Calculated properties

- ordered InAs0.5Sb0.5 in #129, (100) facet, t_film = 11.3 Å: PBEsol average DOS within approximately ±0.2 eV of the Fermi level 0.436 states/eV per atom